SiC [P63mc], slip by 1/3[2-1-10] on (0001), 4H polytype, in the shuffle set, with 2×10²⁰ free holes per cm³ by PBEsol on r²SCAN geometries (remark: not checked against measurements) → unstable stacking fault energy (relaxed only along the normal) 3861 mJ/m²
NH2NH(ads) on Ru(0001) with an initial acetylacetonate coverage of 1.9 per nm², 1.59 nm² cell, acac: acetylacetonate by RPBE//rev-vdW-DF2 (remark: the same calculation in rev-vdW-DF2 missed its lab check on clean surfaces) → formation energy (against NH3(g) and H2(g)) 1.54 eV